Calculated properties

According to r²SCAN, Co₃Hf₈Ni (P4/mmm) has a density of 12.93 g/cm³, an average nearest-neighbor distance of 2.754 angstrom, an a-axis lattice constant of 3.168 angstrom, a unit-cell parameter c of 21.30 angstrom and a mean distance d_avg of the 12 nearest atoms from the Co site of 2.895 angstrom.
According to TPSSh, CaGeO₅Ti (C2/c) has a calculated band gap Eg of 3.93 eV.